Simulation summary

[HSE06-D3(BJ)//r2SCAN+rVV10] bare zinc-blende ZnS(110), etch step CH2F2(g) → CH2F (on 1 S) + F (on 1 Zn) (CH2F2 breaking its C-F bond), 1.22 nm² cell (remark: not checked against measurements): adsorption energy E_ads prior to reaction, with negative values for exothermic adsorption = -0.35 eV, reaction energy referenced to the separated reactants = 0.15 eV
[transition-state theory on r2SCAN+rVV10] am-Al2O3 with 7.2 F per nm² of surface, ligand transfer F* + Ga(NMe2)3 → NMe2* + GaF(NMe2)2, which hands NMe2 to a top Al atom (originally bonded to 2 O and 2 F), lateral cell area of 1.11 nm² (remark: this method missed its lab check on barriers; a higher saddle may lie on the way; one patch of a glass that a learned potential made; the products lie above the transition state; the surface is metastable, as it has a lower form): log10 of the surface reaction rate constant in s⁻¹ at 150 °C, from the adsorbed state = -1.8, log10 of the surface reaction rate constant in s⁻¹ at 250 °C, from the adsorbed state = 0.7, log10 of the surface reaction rate constant in s⁻¹ at 350 °C, from the adsorbed state = 2.4
[r2SCAN molecular dynamics] a-SiO2 (free OH areal density 1.4 nm⁻²), recoil ejection of Si from the surface, single recoil event of 23.43 eV, Si knocked outward at 0° to the surface normal, starting 1.27 Å below the highest atom, 4 Si-O bonds to the substrate, 1.45 nm² supercell at 0 K (remark: a learned potential made the glass): silicon height increase Δh at 4.35 fs = 0.54 Å, silicon height increase Δh at 9.1 fs = 1.07 Å, silicon height increase Δh at 13.36 fs = 1.52 Å, silicon height increase Δh at 19.13 fs = 2.05 Å, silicon height increase Δh at 25.94 fs = 2.58 Å, silicon height increase Δh at 32.88 fs = 3.01 Å
[rev-vdW-DF2] CH3CH(CH3)OH_ad on the iridium (111) facet already bearing Cp ligands at a surface density of 1.9 nm⁻², simulation cell of 1.61 nm² in the surface plane (remark: the layer has a lower arrangement that the search missed): q_Bader(ads) = 0.03 e, adsorption-induced work function change = -0.24 eV, highest harmonic vibrational frequency of the adsorbate = 3418 1/cm